First-principles data

| Crystal | Space group | Functional | Shear modulus [GPa] | Elastic modulus [GPa] | experimental value |
|---|---|---|---|---|---|
| hexagonal NiSb | - | r2SCAN | 59 | 153 | - |
| Ti2Sn3O10 | Cmm2, No. 35 | r2SCAN | 105 | 271 | - |
| ZnFe(CO3)2 | R-3, No. 148 | r2SCAN+U | 50 | 133 | - |
| NaFeTi3O8 | Cm, No. 8 | r2SCAN+U | 77 | 204 | - |
| ZrTiSi2 | Pmn2_1, No. 31 | r2SCAN | 101 | 248 | - |
| AlTiN2 | R-3m | r2SCAN | 209 | 502 | Ti0.5Al0.5N (alloy): Young's modulus = 450 GPa (film, sputtered coating, approximate value, residual stress -1.5 GPa) |
| orthorhombic Mn3V2O8 | - | r2SCAN+U | 50 | 132 | - |
| NbNi15Sb4 | P4/mmm, No. 123 | r2SCAN | 75 | 199 | - |